Simulation summary

crystal; space group; case; method; remark; formation enthalpy [eV]
Pd4Ga3Ge; #146; neutral vacant Ge site (VGe), 32-atom cell, chemical potentials of the pure elements; r²SCAN+SOC; doubtful: it includes the strain energy of another functional's geometry; 1.03